First-principles data

non-crystalline Ga-Zn oxide of metal composition Ga:Zn = 5:1, O atom (neighbours Ga at 1.81 Å (which has 3 O), Ga at 1.82 Å (4 O), Zn at 2.05 Å (5 O); 3.06 Å from the defect) at an O vacancy holding one H (charge 0; as H on metal; the missing O was bonded to 2 Ga and 1 Zn; nearest metals Ga at 1.6 Å, Ga at 1.9 Å, Zn at 2.3 Å, Ga at 3.0 Å and Ga at 3.3 Å) / LAK on r²SCAN geometries (remark: not checked against measurements; a learned potential made the glass; this form is never the stable one in HSE06) / ¹⁷O isotropic hyperfine coupling constant -28.3 MHz / oxygen-17 principal hyperfine parameter A of smallest magnitude -16.8 MHz / ¹⁷O hyperfine principal value (intermediate in magnitude) -17.1 MHz / largest-magnitude principal value of the ¹⁷O hyperfine tensor -51.1 MHz